GGA-PBE run on 4H-Ge, (0001) surface plane, H-capped slab of thickness 6.7 Å finished: nucleus-to-nucleus film thickness excluding hydrogen atoms = 4.042 Å, smallest separation between two non-hydrogen atoms = 2.470 Å
LDA run on S2Se2SnV, two-dimensional structure (remark: doubtful: it includes the strain energy of another functional's geometry) finished: ΔE_mix vs. isostructural 2D VSnSe4 and 2D VSnS4 = -4.668 meV atom⁻¹